Simulation summary

At the rev-vdW-DF2 level, an ordered monolayer of the alkyne C12H5F17 (Si-H* + R-C≡CH → Si-CH=CHR*, R = 1H,1H,2H,2H-perfluorodecyl) on H–Si(110) (one H on each surface Si) (packing density 2.39 molecules/nm², 1 per supercell) (remark: this kind of calculation missed its lab check; such changes were mostly too negative) shows a coating-induced work function change Δφ from the vacuum level shift under flat-band conditions of 0.54 eV.

According to r2SCAN+rVV10//rev-vdW-DF2, the reaction RuF* + H* → Ru* + HF* on Al/Ru-terminated RuAl(110) (remark: this method puts whole depositions too far uphill; the slab's lower magnetic state isn't used) has a reaction energy E_rxn, non-interacting separate adsorbates of 1.62 eV.

At the PBEsol ΔSCF on r2SCAN+rVV10 geometries level, a surface Hf atom (bonded to 6 O, and to F of the adsorbate; 3.3 Å below the adsorbate-free surface's top heavy atom; one of 2 alike) beside intact adsorbed TaF5 on amorphous HfO2 with 6.7 OH per nm² (coverage 0.84 per nm²) (remark: its lab check passed, but had no case like this; one small patch, and a learned potential made the glass; less sure for a transition metal in a compound) shows a Hf 4f7/2 chemical shift referenced to the substrate's own Hf 4f7/2 line of 0.23 eV.

According to r2SCAN on HSE06 geometries, the Zr-S pair (Zr_Al–S_N) in AlN (charge -1, spin 1/2, about C1 symmetry, nucleus: Al with 3 N at 1.85 to 1.87 Å and 1 S at 2.18 Å, 3.77 Å from the atom with the most spin) (remark: the ground state is unsure) has a ²⁷Al C_Q of 7.40 MHz and a spin-up minus spin-down electron count in the atom's Voronoi cell of 0.013 electrons.

According to r2SCAN ΔSCF, the Mg-B pair (Mg_Si–B_Si) in α-quartz SiO2 (charge -1, atom: B with 3 O at 1.36 to 1.38 Å, part of the defect) (remark: such values missed their lab check, which had only other elements) has a B 1s core-level shift with respect to B_Si in the -1 charge state of 1.08 eV, a B 1s initial-state CLS vs. B_Si (q = -1) of 1.01 eV and a B 1s XPS shift due to final-state effects (referenced to boron substituting for silicon in the -1 charge state) of 0.07 eV.

According to DLPNO-CCSD(T)/CBS//B3LYP-D4 plus ωB97M-V/SMD solvation, the aqueous cleavage of the Ge-Si bond of GeH2(SiH3)-SiH3 (a cluster model of SiGe) by HF2⁻ (no further explicit waters, etchant at 1 mol/L, direct path with no adduct) (remark: this method missed its lab check; the change with temperature is unreliable; with so few waters the barrier may be far off; ωB97M-V's barriers for Ge and SiGe are far above those from measured etch rates) has a log10 of the per-bond transition state theory rate in s⁻¹ at 80 °C in 1 M etchant of -11.0.

According to harmonic transition-state theory on optB88-vdW//rev-vdW-DF2, SiH4(a) → SiH3(a) + H(a) on Si-terminated TaSi2(10-12) predosed to a coverage of 17.7 Ta atoms/nm² (in-plane cell area 1.53 nm²) (remark: the same calculation in rev-vdW-DF2 missed its lab check on clean surfaces' barriers; the layer has a lower arrangement that the search missed) has a log10 of the reactive uptake coefficient per gas-surface collision at T = 300 °C of 0.0.

According to HSE06 ΔSCF on r2SCAN+rVV10 geometries, a Ti atom (in Cl3Ti; bonded to 3 Cl, and to 2 O of the surface) of the adsorbed product of the step TiCl4 → TiCl3* + Cl* on bare MgO(100) surface (at a coverage of 0.71/nm²) (remark: its lab check passed, but had no case like this; its calibration, in a metal, may not carry over; the product may have lower forms; less sure, as electrons probably drifted into a level that the hole pulls down; less sure for a transition metal in a compound) has a Ti 2p3/2 BE (vs. E_vac of the adsorbate-free surface, one-point calibration to experiment) of 461.87 eV.

At the CCSD(T)//ωB97X-D3(BJ) level, the gas-phase protolysis VOCl3 + (CH3)2NNH2 → VO(CH3N(CH3)NH)Cl2 + HCl (remark: the same calculation in ωB97M-V missed its lab check on transition metals' reaction enthalpies) shows a Δ_rH(298 K) of -51.4 kJ mol⁻¹.

According to DFT (r2SCAN), an O atom (bonded to 1 In and 2 Ga; 3.92 Å from the defect) at an O vacancy with one H 3.0 Å away (charge -1; as H on metal; the missing O was bonded to 2 In and 1 Zn; the metals nearest to the vacant site are In at 1.4 Å, In at 2.4 Å, Zn at 2.6 Å, Ga at 3.1 Å and In at 3.7 Å) in amorphous InGaZnO4 of low density (4.75 g/cm³) (remark: such values missed their lab check; a learned potential made the glass; metals trap two of the electrons, and in HSE06 such forms are almost never as stable as charge +1) has a ¹⁷O NMR quadrupolar coupling parameter C_Q of 5.47 MHz and an electric field gradient asymmetry parameter of 0.56.

At the r2SCAN molecular dynamics level, the recoil ejection of SiF from the surface of H-terminated Si0.5Ge0.5(100)-(2×1), one H per dimer atom, with F replacing H at 1.6 nm⁻² (outward-normal kick to the whole SiF group, 1 Si-Si and 2 Si-Ge bonds to the surface, Si 1.55 Å below the highest atom, 1.22 nm² cell, 0 K, one trajectory, 7.872 eV recoil) shows a maximum retarding force on the recoiling SiF fragment of 4.37 eV/Å, a SiF rise at max. force of 1.08 angstrom, a SiF desorption angle, measured from the normal as it comes clear of 49 degrees, a tangential translational energy of the SiF fragment as it breaks free of the surface of 0.46 eV, a rovibrational kinetic energy of SiF as it clears the surface of 0.01 eV and a slab kinetic energy at the moment of SiF escape of 0.59 eV.

According to PBE0-D3(BJ)/SMD//B3LYP-D4, Si-Ge bond breaking by HF(aq) in SiGe modeled as a Si(OH)2F-GeH3 cluster (associative pathway, 3 additional explicit waters, etchant concentration 1 mol/L) (remark: this method missed its lab check; ωB97M-V's barriers for Ge and SiGe are far above those from measured etch rates) has a Gibbs energy of activation at 25 °C taken as the largest increase from the reactants or any preceding minimum of 63.7 kJ mol⁻¹ and a log10 of the per-bond transition state theory rate in s⁻¹ at 25 °C in 1 M etchant of 1.6.

At the B2GP-PLYP-D3(BJ)//ωB97X-D3(BJ) level, the gas-phase dissociative ionization e⁻ + Pt(CO)3(CNMe) → Pt(CO)3 + CNMe⁺ + 2 e⁻ (CNMe: methyl isocyanide) (remark: not checked against measurements) shows a thermochemical threshold at 0 K of 12.27 eV.

At the DFT (r2SCAN) level, an O atom (bonded to 4 Zn; 3.28 Å from the defect) at interstitial H (charge -1; as a hydroxyl; nearest metals Zn at 2.2 Å, Zn at 2.4 Å, Zn at 2.4 Å, Zn at 2.4 Å and Zn at 2.8 Å) in a-Ga-Zn-O (cation ratio Ga:Zn = 1:5) (remark: such values missed their lab check; a learned potential made the glass; it may ionize in a larger cell; metals trap two of the electrons, and in HSE06 such forms are almost never as stable as charge +1; includes a lasting rearrangement of the glass) shows a ¹⁷O NMR quadrupolar coupling parameter C_Q of -2.34 MHz and an electric field gradient asymmetry parameter of 0.32.

At the harmonic transition-state theory on optB88-vdW//rev-vdW-DF2 level, cyclo[CH(O)CH2CH2CHCHCH2CH2CH]* + * → cyclo[CCH(O)CH2CH2CHCHCH2CH2]* + H* over Ir(100) (remark: the same calculation in rev-vdW-DF2 missed its lab check on barriers; no saddle was found on the path) shows a 200 °C forward rate constant, log10(k/s⁻¹) of 12.7, a 300 °C forward rate constant, log10(k/s⁻¹) of 12.8, a 400 °C forward rate constant, log10(k/s⁻¹) of 12.9 and a lg(k_rev/s⁻¹) at 300 °C, site-normalised, unit coverages of 4.1.

According to HISS, a missing Al atom (v_Al) in θ-Al2O3 (space group C2/m) (Al site type: 4 × O at mean 1.77 Å, spin polarization 3 μB at q = 0 and 2 μB at q = -1) (remark: the spin is unsure; such values missed their lab check) has a vertical transition energy for radiative electron capture, initial charge state 0 of 4.36 eV, a vertical photoionization energy for electron emission from charge state -1 of 7.64 eV, a vertical optical emission energy, defect to valence band, charge -1 before capture of 0.19 eV and a vertical photoionisation energy for hole release from charge state 0 of 3.48 eV.

At the HSE06 on r2SCAN geometries level, a Ga atom (bonded to 5 O; 3.45 Å from the defect) at an O vacancy (charge +2; the missing O was bonded to 2 In and 1 Ga; nearest metals In at 2.0 Å, In at 2.1 Å, Ga at 2.4 Å, In at 2.9 Å and Ga at 3.4 Å) in amorphous In-Ga oxide (In:Ga = 2:1) (remark: such values missed their lab check; a learned potential made the glass; includes a lasting rearrangement of the glass) shows a nuclear quadrupole coupling constant C_Q of ⁷¹Ga of -10.0 MHz.

At the rev-vdW-DF2 level, the reaction Ru(acac)2(CO)2* + O* → Ru(acac)2(CO)* + CO2* on Ru(10-15) precovered with 5.9 O per nm² (1.69 nm² cell, acac: acetylacetonate) (remark: this method missed its lab check on clean surfaces' barriers; the layer rearranges into a higher form than its reference, and a lower one may exist; the search may have missed a lower arrangement of the layer; the barrier may be too low, as DFT didn't follow the whole path; DFT didn't follow the whole path) shows an E_act vs. separately adsorbed reactants of 1.86 eV.

At the HSE06-D3(BJ)//r2SCAN+rVV10 level, the reaction N-H* + Ti(OMe)4 → N-Ti(OMe)3* + MeOH (first ligand exchange) on β-Si3N4(0001) with NH2 at 6.0 × 10¹⁴ cm⁻² and NH at 6.0 × 10¹⁴ cm⁻² (in-plane supercell area of 1.50 nm²) (remark: not checked against measurements) shows a binding energy of the reactant to the surface (negative if bound) of -0.93 eV, a ΔE_rxn (separated reactants → separated products) of -0.12 eV, a net energy change for adsorption plus surface reaction, starting from separated reactants and excluding product desorption of -0.56 eV and a desorption energy of the gas-phase product of 0.45 eV.

According to PBEsol on HSE06 geometries, the N-In pair (N_O–In_Sn) in cassiterite (SnO2) (charge +3, spin 1/2, about C1 symmetry, nucleus: Sn with 6 O at 2.02 to 2.24 Å, 3.1 Å from the atom with the most spin) (remark: the isotropic part lacks core polarization) has an isotropic ¹¹⁹Sn hyperfine coupling constant A_iso of -338 MHz and an anisotropic part (A∥ − a)/2 of the ¹¹⁹Sn hyperfine interaction of -13.9 MHz.

According to RPBE, the Co_Si substitutional defect at the (114) symmetric [1-10]-tilt grain boundary in C11b WSi2 (areal solute density 1/0.82 nm⁻²) (remark: not checked against measurements; the fracture surfaces are metastable) has a Rice-Wang embrittlement energy per solute atom, signed negative for embrittlers and positive for cohesion enhancers, solute not redistributed after cleavage of 1.84 eV.

According to r2SCAN molecular dynamics, the recoil ejection of TiF from the surface of fluorinated anatase TiO2(101), with 5.2 terminal F and 5.2 bridging F per nm² (kick along the outward normal to the group TiF as a whole with ligands that it shared with its neighbours, which has 5 Ti-O and 1 F-Ti bonds to the surface and whose Ti lies 2.80 Å below the highest atom, 1.16 nm² cell at 0 K, one trajectory after a recoil of 24.8 eV, the departing fragment being the kicked atoms with any ligands that hung on them, less any that have broken away) has a decelerating force on the departing fragment at 6.46 fs of 6.01 eV/Å, a decelerating force on the departing fragment at 13.24 fs of 6.71 eV/Å, a decelerating force on the departing fragment at 20.48 fs of 6.80 eV/Å, a decelerating force on the departing fragment at 27.1 fs of 6.34 eV/Å, a decelerating force on the departing fragment at 35.97 fs of 5.76 eV/Å and a decelerating force on the departing fragment at 46.32 fs of 5.50 eV/Å.

At the r2SCAN molecular dynamics level, a recoiling N atom in GaN (space group P63mc) (wurtzite structure, bonded to 4 Ga, 192-atom cell at 0 K, kicked along [-0.37 1 -0.63 0.32], 20° from pointing at a bonded neighbour, on a line that passes 0.7 Å from the Ga atom 1.8 Å ahead, one trajectory after a recoil of 29.7 eV) shows a recoil atom kinetic energy after 2.78 fs of 24.50 eV, a recoil atom kinetic energy after 3.92 fs of 17.81 eV, a recoil atom kinetic energy after 5.11 fs of 10.36 eV, a recoil atom kinetic energy after 8.22 fs of 13.46 eV, a recoil atom kinetic energy after 12.12 fs of 13.85 eV and a recoil atom kinetic energy after 17.91 fs of 10.62 eV.

According to DFT (r2SCAN), the Si-N pair (Si_Al–N_O) in rhombohedral perovskite AlLaO3 (C1 geometry, q = +1) has a mean Si–O distance (defect Si to 5 O neighbours) of 1.818 angstrom, a nitrogen–silicon bond distance in the defect center of 1.835 angstrom and a total spin magnetic moment of 1 μ_B.